Formula; Space group; Method; Remark; Result; measured
copper molybdenum oxide (Cu2MoO4); Fd-3m; LC-ωPBE; -; calculated band gap 7.5 eV; -
copper arsenide (Cu3As); Pm-3n; HSE06; doubtful: it includes the strain energy of another functional's geometry; formation energy 0.0 eV/atom; Cu3As (phase not stated): formation enthalpy = -0.030354 eV/atom (298.15 K)